DFT results

Crystal; Case; Method; Sc-N WBO (bond to leaving group); IAO partial charge of the central Sc [e]; IAO atomic charge on the departing N atom [e]
second saddle point along the reaction path for Sc–N bond rupture by H3PO4 in water-solvated Sc(OH)2(H2O)-NHSc(OH)2(H2O) (cluster model for ScN); "3 further explicit waters, etchant at 1 mol/L, a path on which the metal first binds the new group; at this point: Sc-N breaks and H transfer"; ωB97M-V/SMD//B3LYP-D4; 0.13; 1.39; -0.99